Crystal	Symmetry	Case	Method	Ionization potential (IP) [eV]
CaMgS2	Fd-3m	(100) surface	r2SCAN+rVV10	5.4
KVTeO6	P-31c	(0001) surface	r2SCAN meta-GGA	5.7